At the HSE06 ΔSCF on r2SCAN+rVV10 geometries level, a C atom (in C12H33HfN4; bonded to 3 H and N; C-N 1.48 Å) of reacted Hf(NEtMe)4 (turned into C12H33HfN4 (with H from the slab, on O)) on β-Si3N4(0001) slab terminated by 6.0 OH and 6.0 NH per square nanometer of surface (at a coverage of 0.67/nm²) (remark: not checked against measurements; the surface is metastable, as it has a lower form; other products may be lower) shows a core-level C 1s binding-energy shift relative to C bonded to 3 H and N in gaseous Hf(NEtMe)4, a mean over 4 such atoms of 0.92 eV.

According to RPBE//rev-vdW-DF2, the surface reaction N2O(ads) → N2(ads) + O(ads) on Rh(111) precovered with 1.9 ethylcyclopentadienyl groups per nm² (1.57 nm² of surface per periodic cell) (remark: no saddle was found on the path; the reactant is unbound in this method, so this means little; the top lies below the separated reactants or products) has an activation energy along the proposed path, from the adsorbed reactant of -0.01 eV.

At the r2SCAN level, a phosphorus interstitial in MgZn3Se4 in P-43m, No. 215 (atomically ordered alloy) shows a Bader charge of the P atom in charge state +1 of -0.10 e, a Bader charge of the P atom in charge state 0 of -0.41 e and a Bader charge of the P atom in charge state -1 of -0.77 e.

According to rev-vdW-DF2, an ordered monolayer of the alcohol C4H10O (R-OH → RO* + H*, R = butyl, H* on a surface anion) on clean rutile SnO2(110) slab (2-molecule cell, 4.66 molecules/nm²) (remark: not checked against measurements; sensitive to the slab's thickness; protons moved, so the layer isn't quite the equation's product) has a grafting energy per molecule from the vapour onto the ungrafted surface (favourable when negative) of -1.69 eV and an areal reaction energy ΔE/A (uncoated surface and gas as reference, ΔE < 0 favorable) of -7.9 eV/nm².

According to r2SCAN+rVV10//rev-vdW-DF2, the reaction Ir(C2H4)2(Cp)* → Ir(C2H4)2* + (Cp)* on Ir(211) precovered with 7.7 O per nm² (1.82 nm² of surface per periodic cell) (remark: the same calculation in rev-vdW-DF2 missed its lab check on clean surfaces' barriers; the barrier may be too high, as the path starts above the reactants' lowest state; a lower path may have been missed; DFT didn't follow the whole path) has an E_a from the adsorbed reactant of 1.26 eV.

At the r2SCAN on r2SCAN+rVV10 geometries level, a surface Ni atom (bonded to H and 9 Ni; level with the adsorbate-free surface's top heavy atom; one of 2 alike) beside the adsorbed product of the step SiH4 → SiH3* + H* on pristine nickel (111) substrate (at a coverage of 1.20/nm²) (remark: the product may have lower forms) shows a Bader charge on Ni in the ground state of 0.03 e, a Q_Bader of Ni (final state, incl. core-hole charge) of 0.19 e, a Ni atomic spin moment (ground state) of 0.65 μB and an on-site spin magnetic moment μ_s of Ni (XPS final state, with core hole) of -0.03 μB.

According to r2SCAN+rVV10, the reaction O-H* + Ti(NMe2)4 → O-Ti(NMe2)3* + HNMe2 (first ligand exchange) on hydroxylated MgO(111), with 13.1 bridging OH per nm² (calculated in a cell of 0.91 square nanometers) has an outward dipole of the supercell after the reaction and removal of any gaseous by-product, minus that of the pre-reaction surface of -0.27 e Å.

At the RPBE ΔSCF on r2SCAN+rVV10 geometries level, a C atom (in C9H21O3Ti; bonded to 3 H and C; one of 6 alike) of reacted Ti(OiPr)4 (split into C9H21O3Ti (on Mo and O) and C3H7O (on Mo)) on Mo(110) with one threefold-site O atom per two top-layer Mo atoms (2×1 periodicity) (at a coverage of 0.55/nm²) (remark: its lab check passed, but had no case like this; other products may be lower) shows a C 1s BE (vs. E_F, one-point calibration to experiment) of 284.73 eV.

According to HSE06, an O vacancy with added 2 H near the interface of monoclinic HfO2(001) on amorphous SiO2 (2.5 Å into the monoclinic HfO2 from interface 1) (remark: one site in one model; the passivant doesn't stay bonded at the defect; its depth differs with its charge; not checked against measurements) has a binding energy (positive if bound) relative to 2 free H atoms (Fermi level at the VBM of monoclinic HfO2) of 9.81 eV.

According to r2SCAN-D4//ωB97X-D3(BJ), the gas-phase abstraction Ru(MeCp)2 + OH → Ru(cyclo[C(CH2)CHCHCHCH])(MeCp) + H2O (remark: the same calculation in ωB97M-V missed its lab check on activation energies) has a ΔH‡(298 K) relative to separated reactants on the doublet surface of -40.5 kJ mol⁻¹.

At the r2SCAN ΔSCF level, a defect pair of an yttrium substitutional on zirconium and a hafnium substitutional on zirconium in monoclinic ZrO2 in P21/c, No. 14 (charge -1, atom: O with 2 Zr at 2.14 to 2.22 Å, 1 Hf at 2.18 Å and 1 Y at 2.25 Å, 2.2 Å from the defect) (remark: such values missed their lab check) shows an oxygen 1s core-electron binding energy minus its value at the same site in the defect-free lattice of -0.27 eV, a ΔE_B(O 1s) relative to the perfect-crystal O site average of -0.04 eV, an O 1s BE shift due to initial-state effects, relative to the same lattice site in the pristine bulk of -0.37 eV and a final-state contribution to the O 1s core-level shift relative to the same site in the perfect crystal of 0.10 eV.

According to optB88-vdW//rev-vdW-DF2, AlCl3* → AlCl2* + Cl* on Co-precovered Al/Co-terminated CoAl(110) (17.6 Co/nm²) (0.91 nm² of surface per periodic cell) (remark: the same calculation in rev-vdW-DF2 missed its lab check on clean surfaces' barriers; no saddle was found on the path; the clean surface's value is doubtful; further bonds break past the saddle) has a change in energy of the proposed path's highest point on going from the clean to the covered surface, both measured from the gas of -0.48 eV.

According to HISS + transition-state theory with a kT/h prefactor, an O₂Si≡Si• centre near the SiO2/Si(110) interface (1.4 Å into the amorphous SiO2 from interface 1, total charge 0, reaction: Si-F + H2O → Si-OH + HF) (remark: one path at one site in one model; a route with other bond changes is lower; not checked against measurements) has an order of magnitude, log10(k/s⁻¹), of the forward rate with zero-point vibrational energy correction at 125 °C of -10.4 and an order of magnitude, log10(k/s⁻¹), of the forward rate with zero-point vibrational energy correction at 400 °C of -0.6.

At the ωB97M-V//ωB97X-D3(BJ) level, the gas-phase proton-transfer reaction TaH3(CH3O)2 + H2 → TaH4(CH3O) + CH3OH shows an Eckart κ(T) for the highest transition state at T = 100 °C of 1, an Eckart κ(T) for the highest transition state at T = 200 °C of 1, an Eckart κ(T) for the highest transition state at T = 300 °C of 1 and an Eckart κ(T) for the highest transition state at T = 400 °C of 1.

According to PBEsol ΔSCF on r2SCAN geometries, a defect pair of a vacant germanium site and an antimony substitutional on germanium in rutile GeO2 in P42/mnm, No. 136 (charge -3, atom: O with 1 Ge at 1.77 Å and 1 Sb at 1.86 Å, 1.9 Å from the defect) (remark: such values missed their lab check) has an O 1s binding energy shift with respect to the pristine bulk of -2.03 eV.

At the r2SCAN+rVV10 with PBEsol's Born charges and ε∞ level, a (001) superlattice of perovskite SrTiO3 and SrZrO3 (3 and 1 cation planes in turn, stress-free, space group Pc, pseudocubic axes a ≤ b, single domain at 0 K and fixed strain) (remark: this method missed its lab check; the cell is polar, so this may be a frozen ferroelectric's response; its symmetry isn't settled; omits the quantum motion that keeps real SrTiO3 non-polar) shows an average static permittivity ⟨ε_s⟩ of 97.1, an out-of-plane static dielectric constant of 89.2, a static ε_r (E ∥ a) of 101, a static dielectric tensor component ε_bb of 101 and a static dielectric tensor component ε_cc of 89.2.